transition-state theory on rev-vdW-DF2//r²SCAN+rVV10 run on TiN(100) (clean surface), reaction Ru(tmm)(CO)3 → Ru(tmm)(CO)2* + CO* (Ru(tmm)(CO)3 = tricarbonyl(trimethylenemethane)ruthenium) at a full inhibitor layer of benzaldehyde (bound by benzaldehyde → benzaldehyde*; 2.2 per nm²), less one molecule per cell,, supercell area 1.78 nm², p_gas = 10 Pa (remark: not checked against measurements; a higher saddle may lie on the way; from a constrained structure, not a true saddle; with estimated vibrations) finished: Arrhenius activation energy Ea with the adsorbed state as initial state, T = 250 °C = 0.84 eV, log10 of the first-order rate constant for reaction of the adsorbed species, in s⁻¹, at 250 °C = 5.0, common logarithm of the rate coefficient for the reverse process (per second) at 250 °C = 7.0, log10 of the one-way (forward) rate per site in s⁻¹ at 250 °C, with no reverse reaction = -2.9
transition-state theory on r²SCAN+rVV10 run on amorphous HfO2 with 6.7×10¹⁴ OH/cm², reaction [C6H6N]* + Hf(OiPr)4 → OiPr* + [C6H6N]Hf(OiPr)3 (Hf(OiPr)4 = tetraisopropoxohafnium) at a full inhibitor layer of aniline (bound by aniline + OH* → C6H6N* + H2O; 4.2 per nm²), less one molecule per cell,, supercell area 1.19 nm², p_gas = 10 Pa (remark: not checked against measurements; crowded by its periodic images; from a constrained structure, not a true saddle; one patch of a glass that a learned potential made; with estimated vibrations) finished: Arrhenius activation energy Ea with the adsorbed state as initial state, T = 250 °C = 0.55 eV, log10 of the pre-exponential factor for the reaction from the adsorbed state in s⁻¹ at 250 °C = 9.1, log10 of the first-order rate constant for reaction of the adsorbed species, in s⁻¹, at 250 °C = 3.8
transition-state theory on optB88-vdW//r²SCAN+rVV10 run on clean (110) facet of W, reaction Hf(NMe2)4 → C8H23HfN4* + H* (by C-H scission; Hf(NMe2)4 = tetrakis(dimethylamido)hafnium) at a full inhibitor layer of (dimethylamino)dimethyl(octyl)silane (bound by SiMe2(nOct)(NMe2) → SiC11H26N* + CH3*; 1.3 per nm²), supercell area 1.48 nm², p_gas = 10 Pa (remark: not checked against measurements; its electronic state is in doubt; with estimated vibrations) finished: Arrhenius activation energy Ea with the adsorbed state as initial state, T = 250 °C = 0.95 eV, log10 of the first-order rate constant for reaction of the adsorbed species, in s⁻¹, at 250 °C = -0.6, common logarithm of the rate coefficient for the reverse process (per second) at 250 °C = 6.8
transition-state theory on ωB97M-V//r²SCAN+rVV10 run on amorphous SiO2 at an OH density of 4.1 per nm² on which Ru(cymene)(chd) has bound as O-Ru(cymene)(chd·H)* by taking H from a surface O-H*, reaction Ru(cymene)(chd·H)* + H2 → Ru(chd·H)(H2)* + cymene (with further changes of bonds), supercell area 1.45 nm², p_gas = 10 Pa (remark: not checked against measurements; a lower path may exist; one patch of a glass that a learned potential made; the precursor's own reaction is doubtful; the saddle covers only part of the step; the slab has a lower form; with estimated vibrations) finished: Arrhenius activation energy Ea with the adsorbed state as initial state, T = 250 °C = 1.49 eV, log10 of the first-order rate constant for reaction of the adsorbed species, in s⁻¹, at 250 °C = -2.7, log10 of the reaction probability at 250 °C = -14.0
transition-state theory on r²SCAN+rVV10 run on clean (111) facet of Cu, reaction [C3H2N2]H* + HfCl4 → [C3H2N2]HfCl3* + HCl at a full inhibitor layer of imidazole (bound by imidazole → C3H3N2* + ½ H2; 6.1 per nm²), less one molecule per cell,, supercell area 1.48 nm², p_gas = 10 Pa (remark: not checked against measurements; with estimated vibrations) finished: Arrhenius activation energy Ea with the adsorbed state as initial state, T = 250 °C = 1.65 eV, log10 of the pre-exponential factor for the reaction from the adsorbed state in s⁻¹ at 250 °C = 13.1, log10 of the first-order rate constant for reaction of the adsorbed species, in s⁻¹, at 250 °C = -2.8, log10 of the reaction probability at 250 °C = -11.9
transition-state theory on optB88-vdW//r²SCAN+rVV10 run on bare Ru(0001), reaction HfCp2Me2 → C12H15Hf* + H* (by C-H scission; HfCp2Me2 = bis(cyclopentadienyl)dimethylhafnium) at a full inhibitor layer of aniline (bound by aniline → C6H6N* + ½ H2; 1.9 per nm²), less one molecule per cell,, 1.57 nm² cell, gas at 10 Pa (remark: not checked against measurements; with estimated vibrations) finished: Arrhenius activation energy Ea with the adsorbed state as initial state, T = 250 °C = 0.48 eV, log10 of the first-order rate constant for reaction of the adsorbed species, in s⁻¹, at 250 °C = 8.5, common logarithm of the rate coefficient for the reverse process (per second) at 250 °C = 3.7, log10 of the reaction probability at 250 °C = 0.0